Simulation summary

crystal  functional  breaking Hf-C bond distance at the TS [Å]  magnitude of the imaginary vibrational wavenumber at the saddle point, slab kept rigid [1/cm]  net charge on the adsorbate at the saddle point (Bader partitioning) [e]  ZPE(TS) − ZPE(reactant state) [eV]
reaction Hf(CH3O)(MeCp)* → Hf(CH3O)* + (MeCp)* on Hf/N-terminated HfN(100)  rev-vdW-DF2  2.79  21  -0.48  -0.05